First-principles data

## tungsten substituting for aluminum at the Σ9 (221)[1-10] symmetric tilt grain boundary in CsCl-type RuAl, A = 0.80 nm² per solute
PBEsol results
remark: not checked against measurements
segregation energy at the most stable site, relative to a substitutional site in bulk RuAl (negative = favorable segregation): 0.33 eV

## argutite (germanium oxide), substitutional N impurity at the O site neighboring a substitutional N impurity at the O site, charge +1, spin 1/2, about C1 symmetry, nucleus: Ge with 5 O at 1.87 to 1.89 Å and 1 N at 2.08 Å, 3.11 Å from the atom with the most spin
PBEsol on HSE06 geometries results
remark: this charge is never the stable one; the sign means little, as η is near 1
e²qQ/h of ⁷³Ge: 17.6 MHz

## wurtzite zinc monoxide (#186), substitutional Ag impurity at the Zn site neighboring a substitutional Si impurity at the Zn site, charge +2, spin 1/2, about C1 symmetry, nucleus: Zn with 4 O at 1.96 to 1.98 Å, 3.1 Å from the atom with the most spin
r²SCAN on HSE06 geometries results
remark: the sign means little, as η is near 1
quadrupole coupling constant of ⁶⁷Zn: -4.89 MHz

## amorphous Ga-Zn oxide (Ga:Zn = 1:5), O atom (bonded to 1 Ga and 3 Zn; 3.56 Å from the defect) at interstitial H (charge -1; as a hydroxyl; nearest metals Zn at 2.4 Å, Ga at 2.4 Å, Zn at 2.5 Å, Zn at 2.7 Å and Zn at 2.7 Å)
LAK on r²SCAN geometries results
remark: such values missed their lab check; a learned potential made the glass; metals trap two of the electrons, and in HSE06 such forms are almost never as stable as charge +1; includes a lasting rearrangement of the glass
¹⁷O quadrupolar coupling constant C_Q: 3.13 MHz

## the reactant complex of the gas-phase ligand exchange RuHF4 + AlH3 → RuH2F3 + AlH2F, quartet
PW6B95-D3(BJ)//ωB97X-D3(BJ) (ωB97X-V for some structures) results
remark: not checked against measurements
298 K enthalpy referenced to the isolated reactants: -175.6 kJ/mol

## vapor-phase oxidative addition (OA) step IrH(PF3)3 + CH3OH → IrH2(CH3O)(PF3)3
ωB97X-D3(BJ) results
remark: a species has a lower, rearranged form; a species is a high-lying triplet, not what would really form
internuclear distance R(O-H) of the ruptured bond in the reaction product: 2.77 Å
BO_Mayer(O–H) of the broken bond in the product: 0.03
interatomic distance R(Ir-O) of the newly created bond in the product: 2.06 Å
Mayer's bond order for the new iridium-oxygen bond in the reaction product: 0.63
interatomic distance R(Ir-H) of the newly created bond in the product: 1.63 Å
Mayer's bond order for the new iridium-hydrogen bond in the reaction product: 0.77

## fluorinated α-Al2O3(0001) with 15.3×10¹⁴ F/cm², ligand transfer F* + SiCl4 → Cl* + SiFCl3, which hands Cl to a top Al atom (originally bonded to 3 O and 3 F; already with 2 Cl in place of as many F), A = 1.37 nm² per surface cell
r²SCAN+rVV10 results
Cl-Al separation at the saddle point (bond formed in the reaction): 2.20 Å
Si-F separation at the saddle point (bond formed in the reaction): 1.94 Å
Si-Cl separation at the saddle point (bond broken in the reaction): 2.44 Å
lower bound on ν‡, the imaginary frequency at the saddle point: 99 cm⁻¹

## baddeleyite-type hafnium dioxide, substitutional Pd impurity at the Hf site, charge +2, spin 1, about C1 symmetry, nucleus: O with 3 Hf at 2.06 to 2.12 Å, 4.68 Å from the atom with the most spin
HSE06 results
p-orbital spin population in the atom's PAW sphere: 0.081 electrons

## SiF3N(CH3)2* fragmentation step giving N(CH3)2* + SiF3* on a CoSi2(110) slab with an Co/Si mixed termination
harmonic transition-state theory on RPBE//rev-vdW-DF2 results
remark: a lower path, on which other bonds change too, may exist; the reactant is unbound in this method, so this means little
log10 of the forward rate constant in s⁻¹ at 200 °C: 2.4
log10 of the forward rate constant in s⁻¹ at 300 °C: 4.1
log10 of the forward rate constant in s⁻¹ at 400 °C: 5.3

## amorphous Ga2O3 (a-Ga2O3), O atom (neighbours Ga at 1.81 Å (which has 4 O), Ga at 1.92 Å (5 O), Ga at 2.09 Å (4 O); 2.53 Å from the defect) at an O vacancy with one H 3.0 Å away (charge -1; as H on metal; the missing O was bonded to 3 Ga; the metals nearest to the vacant site are Ga at 1.0 Å, Ga at 1.8 Å, Ga at 2.5 Å, Ga at 3.0 Å and Ga at 3.2 Å)
HSE06 ΔSCF on r²SCAN geometries results
remark: not checked against measurements; a learned potential made the glass; metals trap two of the electrons; includes a lasting rearrangement of the glass; without the cell's charged background, about 0.2 eV higher per unit of positive charge
O 1s XPS binding energy shift vs. the mean over O atoms in the defect-free film: -1.19 eV

## α-cristobalite SiO2(101) with a single-silanol density of 4.9 nm⁻², reaction O-H* + SiF4 → O-SiF3* + HF (first ligand exchange), lateral cell size 1.63 nm²
r²SCAN+rVV10 results
Si–O interatomic distance for the new bond in the product structure: 1.58 Å
H–O interatomic distance for the new bond in the product structure: 0.96 Å

## single interstitial Ti atom in a-AlN, ensemble mean over amorphous models, lowest-energy site in each
DD-PBE0 on r²SCAN geometries results
remark: not checked against measurements; a learned potential made the glass; charge or spin leaves the guest in some cells
(4+/3+) transition level above the valence band: 1.62 eV
(3+/2+) triple donor level above the valence band: 1.63 eV

## amorphous InZnO_x (In/Zn = 1/2), O atom (neighbours Zn at 1.97 Å (which has 4 O), Zn at 1.99 Å (4 O), Zn at 2.09 Å (4 O), In at 2.16 Å (5 O)), quenched, defect-free, sample ID 4, 1 eV broadening applied, energy calibrant: measured ZnO peak
LAK with a full core hole on r²SCAN geometries results
remark: such values missed their lab check; a learned potential made the glass
onset energy of the oxygen K-edge NEXAFS spectrum at the 0.25 Mb level: 531.50 eV
centre of gravity of the oxygen K-edge X-ray absorption spectrum over 528–548 eV: 538.34 eV
O K-edge XANES peak energy (peak 1 of 2): 535.2 eV
O K-edge XAS peak position (peak 2 of 2): 537.8 eV

## reaction Co(CH2CHCH2)(CO)3(g) + 3/8 (CH3)3CNH2(g) → Co(s) + 3/8 CH3C(CH2)NH2(g) + 13/8 CH2CCH2(g) + 3/2 CO2(g)
ωB97M-V with measured sublimation enthalpies results
remark: this method missed its lab check
heat of reaction at 298 K (ΔH): 0.35 eV

## Mo(110), with half a layer of O in threefold hollows (2×1), Ti atom (in C9H21O3Ti; bonded to 3 O, and to 2 O of the surface) of reacted Ti(OiPr)4 (split into C9H21O3Ti (on Mo and O) and C3H7O (on Mo)), coverage 0.55 per nm²
RPBE ΔSCF on r²SCAN+rVV10 geometries results
remark: not checked against measurements; other products may be lower; less sure for a transition metal in a compound
core-level Ti 2p3/2 binding-energy shift (relative to Ti bonded to 4 O in gaseous Ti(OiPr)4, after adding the adsorbate-free surface's work function): -1.03 eV

## pristine p(2×2)-reconstructed Ge(100) with buckled dimers, F atom (bonded to Ge of the surface; one of 3 alike) of reacted ClF3 (split into Cl (on Ge) and 3 × F (on Ge)), coverage 0.78 × 10¹⁴ cm⁻²
r²SCAN ΔSCF on r²SCAN+rVV10 geometries results
remark: not checked against measurements; other products may be lower
F 1s CLS relative to gas-phase ClF3 (F bonded to Cl, averaged over 3 atoms): -4.37 eV
initial-state effect on the fluorine 1s binding-energy shift with respect to F bound to Cl in gas-phase ClF3, an average over 3 such atoms: -2.38 eV
screening contribution to the F 1s CLS with respect to F bonded to Cl in ClF3(g), averaged over 3 such reference atoms: -1.99 eV

## tetragonal zirconium oxide, substitutional Mg impurity at the Zr site
HSE06 results
remark: this charge state isn't settled
d_min(Mg–O), q = +2: 1.92 Å
displacement of Mg from the lattice site in charge state +2: 0.57 Å

## Y-doped polar orthorhombic HfO2 (Pca2₁) with Y on 6.25% of cation sites and charge-compensating vacancies on 1.56% of O sites, εxx = εyy = +1% referred to the polar phase's (111) plane, this phase's own lowest-energy orientation, one SQS realization, Hf30Y2O63
r²SCAN+rVV10 results
average volume per cation: 33.88 Å³
mean of the two in-plane normal stresses (positive in tension): 3.8 GPa

## (111) face of bare platinum, ordered monolayer of the carboxylic acid C7HF5O2 (R-COOH → RCOO* + ½ H2, R = pentafluorophenyl), 3 × 10¹⁴ molecules/cm², 1 per cell
r²SCAN+rVV10 on rev-vdW-DF2 geometries results
remark: not checked against measurements
ΔE_rxn per molecule (vs uncoated surface + gas, negative if favourable): -0.78 eV
work function Φ of the uncoated substrate: 5.84 eV

## gaseous SiMe2(NCO), name: (isocyanato)dimethylsilicon
binary-encounter-Bethe (BEB) theory on Hartree-Fock orbitals with an ωB97M-V threshold results
remark: this method missed its lab check
peak total electron-impact ionisation cross-section: 12.7 Å²

## In-Ga-Zn oxide (amorphous, 2:3:1 metal atomic ratio), O atom (bonded to 3 In; 3.11 Å from the defect) at interstitial H (charge -1; as H on metal; nearest metals Zn at 1.7 Å, Zn at 2.0 Å, In at 2.4 Å, In at 2.8 Å and Ga at 3.6 Å)
LAK on r²SCAN geometries results
remark: such values missed their lab check; a learned potential made the glass; usually not the lowest form at this charge; includes a lasting rearrangement of the glass
¹⁷O quadrupolar coupling constant C_Q: 3.73 MHz

## Ruddlesden-Popper Sr5Ti4O13 with 1 Hf for Ti in 2 formula units, stress-free, space group C2, the ideal Ruddlesden-Popper cell's axes a ≤ b
LDA results
remark: the same calculation in PBEsol on the r2SCAN+rVV10 structure missed its lab check
aa component of the electronic dielectric tensor: 5.64
optical dielectric constant along the b axis: 5.64
ε^∞_cc: 5.49

## dissociation of adsorbed Ni(CH2CHCH2)2 into Ni(CH2CHCH2)(CH2CHCH)* and H* on Ni-terminated δ-Ni2Si(100) (lattice parameters b < a < c) bearing 13.4 Si atoms per nm², lateral cell area: 1.05 nm²
RPBE//rev-vdW-DF2 results
remark: the surface itself rearranges
activation barrier relative to the adsorbed reactant: 1.36 eV
Ea,app (from the gas-phase reactant): -0.46 eV

## CuAl2(001) surface reaction AlH(CH3)2* → Al(CH3)2* + H* (θ phase, Al-terminated slab, 6.8 at./nm² of preadsorbed I), lateral cell area: 1.46 nm²
optB88-vdW//rev-vdW-DF2 results
remark: the same calculation in rev-vdW-DF2 missed its lab check on clean surfaces' barriers; the surface itself rearranges; the layer rearranges into a higher form than its reference, and a lower one may exist; it binds differently on the clean surface
ETS(covered) − ETS(clean), both relative to the gas phase: 0.69 eV

## clean AlN(10-10) slab, surface Al atom (bonded to H and 3 N; 0.1 Å above the adsorbate-free surface's top heavy atom) beside reacted SiH3(NiPr2) (split into C6H16NSi (on Al and N) and H (on Al)), coverage 1.08 × 10¹⁴ cm⁻²
HSE06 ΔSCF on r²SCAN+rVV10 geometries results
remark: its lab check passed, but had no case like this; its calibration, in a metal, may not carry over; other products may be lower
BE(Al 2p3/2) relative to E_vac of the surface prior to adsorption (single-line experimental calibration): 77.98 eV

## In-Ga-Zn oxide (amorphous, 10:1:1 metal atomic ratio), Zn atom (bonded to 4 O at 1.90 to 2.01 Å), non-defective cell, melt-quench realization 6
HSE06 on r²SCAN geometries results
remark: such values missed their lab check; a learned potential made the glass
C_Q (e²qQ/h) of ⁶⁷Zn: -17.3 MHz

## (111) face of bare iridium, ordered monolayer of the phosphonic acid C2H7O3P (R-PO(OH)2 → RPO3H* + ½ H2, R = ethyl), 3.93 × 10¹⁴ molecules/cm², 1 per cell
optB88-vdW on rev-vdW-DF2 geometries results
remark: not checked against measurements; a thicker slab probably binds a little more strongly
ΔE_rxn per molecule (vs uncoated surface + gas, negative if favourable): -1.59 eV

## In-Ga-Zn oxide (amorphous, 1:1:2 metal atomic ratio), Zn atom (bonded to 4 O at 1.91 to 2.13 Å), non-defective cell, melt-quench realization 8
HSE06 on r²SCAN geometries results
remark: such values missed their lab check; a learned potential made the glass
C_Q (e²qQ/h) of ⁶⁷Zn: 25.6 MHz

## the gas-phase ligand exchange WH3F3 + BH3 → WH4F2 + BH2F
ωB97X-D3(BJ) results
W–F bond distance (reacting bond, first reactant): 1.82 Å
Mayer bond order of the first reactant's reacting tungsten–fluorine bond: 1.13
net charge on the W atom in reactant 1 by Hirshfeld partitioning: 0.69 e
second reactant's reacting B–H bond length: 1.20 Å
Mayer bond order (MBO) of the reactive B–H bond in the second reactant: 0.98
Hirshfeld charge of the boron atom in the second reactant: 0.18 e

## wurtzite gallium mononitride (#186), substitutional Mn impurity at the Ga site neighboring an interstitial F atom, charge 0, spin 3/2, about Cs symmetry, nucleus: F with 1 Mn at 1.82 Å and 2 Ga at 2.04 Å, part of the defect, 1.82 Å from the atom with the most spin
r²SCAN on HSE06 geometries results
Voronoi atomic spin population ρ: 0.010 electrons

## amorphous InGaO_x (In/Ga = 2/1), O atom (bonded to 4 In; 3.40 Å from the defect) at interstitial H (charge +1; as a hydroxyl; nearest metals In at 2.3 Å, In at 2.5 Å, In at 2.8 Å, In at 2.8 Å and In at 2.8 Å)
HSE06 on r²SCAN geometries results
remark: such values missed their lab check; a learned potential made the glass
¹⁷O quadrupolar coupling constant C_Q: -1.51 MHz

## Si2Cl6* → 2SiCl3* step on Si-terminated NbSi2(10-12) + 5.2 Br/nm², lateral cell area: 1.53 nm²
rev-vdW-DF2 results
remark: the barrier may be too low, as DFT didn't follow the whole path
transition-state Si–Si bond length for the bond being broken: 2.82 Å
modulus of the imaginary harmonic frequency of the transition structure on a rigid slab: 202 cm⁻¹
net adsorbate charge at the transition state from Bader analysis: -0.26 e
zero-point energy correction to the forward activation energy: -0.04 eV